First-principles data

r²SCAN+rVV10 run on C3H6KO7P(1 0 1) (space group P2_12_12_1), terminated by H (out of KH) over H (out of HC), HO2 (out of KHO3), KO (out of KHO3), O, C (out of HC), P, C, H, K (out of KH) and H finished: filled surface states above valence top = 0.17 eV, tensile surface stress averaged over directions = -0.2 N/m
r2SCAN meta-GGA run on CaZrGeO5(1 0 -2) (space group P-1), terminated by O over O and O finished: filled surface states above valence top = 1.43 eV, tensile surface stress averaged over directions = 1.5 N/m
r2SCAN meta-GGA run on KIrF6(01-12) (space group R-3), terminated by F over F finished: filled surface states above valence top = 0.32 eV, tensile surface stress averaged over directions = 0.2 N/m
r²SCAN+U run on CuMoF6(0 1 1) (space group P-1), terminated by half a plane of Cu over F finished: filled surface states above valence top = 0.32 eV, tensile surface stress averaged over directions = -0.2 N/m
r2SCAN meta-GGA run on Mg3NF3 (space group Pm-3m), (110) surface, ending in half a plane of Mg2F2 over MgNF finished: filled surface states above valence top = 0.13 eV, empty surface states below conduction bottom = 1.84 eV, tensile surface stress averaged over directions = 0.9 N/m
r²SCAN+rVV10 run on C10H14CdN4O4(0 2 1) (space group P-1), terminated by N over H finished: filled surface states above valence top = 0.11 eV, empty surface states below conduction bottom = 0.29 eV, tensile surface stress averaged over directions = 0.3 N/m
r²SCAN+rVV10 run on spinel Dy2CdS4(1 1 0), terminated by half a plane of Dy over S (remark: 4f levels left out) finished: filled surface states above valence top = 0.67 eV, tensile surface stress averaged over directions = 0.2 N/m
r²SCAN+rVV10 run on Cs3Nb2Br9(10-11) (space group P6_3/mmc), terminated by Br over Cs finished: filled surface states above valence top = 0.25 eV, empty surface states below conduction bottom = 0.21 eV, tensile surface stress averaged over directions = 0.0 N/m
r2SCAN meta-GGA run on La2MgGeO6 (space group R-3), (10-11) surface, ending in half a plane of Mg over O finished: filled surface states above valence top = 0.11 eV, empty surface states below conduction bottom = 1.90 eV, tensile surface stress averaged over directions = -0.9 N/m
r²SCAN+U run on ZnFe2(AsO4)2(OH)2(0 1 0) (space group P2_1/c), terminated by O over FeAsO3H finished: filled surface states above valence top = 0.44 eV, empty surface states below conduction bottom = 0.50 eV, tensile surface stress averaged over directions = 1.1 N/m
r2SCAN meta-GGA run on Ca2YW2O8(AsO4) (space group I41/a), (103) surface, ending in Ca2YO2 over O finished: filled surface states above valence top = 0.45 eV, tensile surface stress averaged over directions = 0.5 N/m
r2SCAN meta-GGA run on TlBe2(BO3)F2(01-12) (space group R32), terminated by F over Be finished: filled surface states above valence top = 0.22 eV, tensile surface stress averaged over directions = -0.4 N/m